Calculated properties

| crystal | case | theory | remark | result |
|---|---|---|---|---|
| SiO2 on the (001) surface of Si0.5Ge0.5 constrained in plane to the silicon lattice | O vacancy (charge 0; 0.4 Å into the Si0.5Ge0.5 from the interface; nearest its centre are Si at 1.4 Å, Si at 1.4 Å and O at 2.5 Å) in a stack | PBEsol on HSE06 geometries | atoms' shifts narrowly missed their lab check; one small model of the interface; the alloy is an ordered stand-in | initial-state Si 2p binding-energy shift caused by the defect (mean over 2 atoms 1.4 Å from the defect's centre) -0.07 eV; initial-state O 1s binding-energy shift caused by the defect (mean over 2 atoms 2.5 Å from the defect's centre) 0.06 eV; initial-state Si 2p binding-energy shift caused by the defect (one atom 3.0 Å from the defect's centre) 0.07 eV; initial-state O 1s binding-energy shift caused by the defect (one atom 3.1 Å from the defect's centre) 0.03 eV; initial-state Si 2p binding-energy shift caused by the defect (one atom 3.1 Å from the defect's centre) 0.07 eV; initial-state Ge 2p binding-energy shift caused by the defect (one atom 3.2 Å from the defect's centre) 0.05 eV |
| amorphous Hf0.5Zr0.5O2 on an amorphous SiO2 substrate | interstitial H (charge +1; 2.0 Å into the amorphous SiO2 from the interface; nearest its centre are H at 0.0 Å, O at 1.0 Å and Si at 2.3 Å) in a stack | PBEsol on HSE06 geometries | atoms' shifts narrowly missed their lab check; one small model of the interface | initial-state Si 2p binding-energy shift caused by the defect (one atom 3.4 Å from the defect's centre, the higher in value of 2 sorts there) 0.38 eV; initial-state O 1s binding-energy shift caused by the defect (one atom 3.5 Å from the defect's centre) 0.31 eV; initial-state O 1s binding-energy shift caused by the defect (one atom 3.6 Å from the defect's centre) 0.26 eV |